DFT results

PET-OMat-S (machine-learned potential) predicts that La2Ag3Al intermetallic in Cm has a lowest optical phonon at the zone centre (negative if imaginary) of 53.53 cm⁻¹.
sX-LDA gives RbHI2 in I4/mcm (remark: without LO-TO splitting) a highest zone-center phonon frequency of 725 cm-1.